The etch step SF4(g) → 2 F (each on 1 In) + SF2 (on 1 P) (SF4 breaking its S-F bond) on clean InP(110) slab (1.47 nm² surface cell) was studied in r2SCAN+rVV10 (remark: the saddle may be that of another motion), where its Bader charge of the reacting S atom at the transition state equals 2.05 e and its Bader charge of the reacting F atom at the transition state equals -0.71 e.

The etch step O3(g) → O (on 1 S) + O2 (near the surface, with no covalent bond to it) (O3 breaking its O-O bond) on single-layer MoS2 (1.40 nm² surface cell) was studied in r2SCAN+rVV10, where its Bader charge of the reacting S atom at the transition state equals -0.28 e.